DFT results

CaTl₂Bi₂ [P6₃/mmc] / PET-MAD-S 1.6 (machine-learned potential) / energy of formation: -0.27 eV per atom
Cr3FeCo4 [I4/mmm], -1.5% biaxial strain in the (001) plane / r²SCAN (remark: doubtful) / net moment: 0.00 μB per atom
As₄Al₂NSb₅ [Pm] / r²SCAN / volume: 26.4 Å³ per atom
Mg₇NiO₈ [P4/mmm] / HSE06 / largest spin moment on one atom: 1.730 μB
ScInO3 [P2/m], on the lattice of GaInO3 / PBEsol / mean distance to the nearest neighbour: 1.949 Å / mean distance from the Sc site to its 4 nearest neighbours: 1.967 Å
MoNi₃Cu₄ [P4̄m2] / LDA / energy of formation: 0.13 eV per atom
36H-silicon carbide, [0001]–[112̄0] shear strain: +4.5% / PET-MAD-S 1.6+D3(BJ) (machine-learned potential) / energy relative to the unstrained cell: 9.576 meV/atom / shear stress: 6.740 GPa
Tl2NaSbO4 [I-4] / HSE06 / theoretical band gap: 3.24 eV
CsCl-type VRu / RPA@PBEsol (remark: doubtful: it includes the strain energy of another functional's geometry) / energy of formation: -0.29 eV per atom
GeH₃Cl (germyl chloride) [Cmc2₁], under 1 GPa / r²SCAN+D3(BJ) (remark: without LO-TO splitting) / top optical phonon: 2249 cm⁻¹
Ta5Cr4Ni [P4/mmm] / PET-OMat-S (machine-learned potential) / energy of formation: -0.06 eV per atom
C₄H₈N₁₀O₈ [P1̄], biaxially strained by -0.8% in the (010) plane / ωB97X / theoretical smallest direct gap: 8.656 eV
La₃RhIn₃Sn₂ [P6̄2m] / r²SCAN / volume: 26.9 Å³ per atom
Hf₂V₃Cu [R3̄m] / MACE-MPA-0 (machine-learned potential) (remark: without LO-TO splitting) / top optical phonon: 250 cm⁻¹
Ba₃Sr₅Ti₈O₂₄ [P4/mmm], biaxially strained by -1.5% in the (110) plane / PET-OMat-S+D3(BJ) (machine-learned potential) / energy relative to the unstrained cell: 6.381 meV/atom / mean in-plane stress, positive in tension: -5.732 GPa
Co₇Si [Fm3̄m] / BEEF-vdW / net moment: 1.24 μB per atom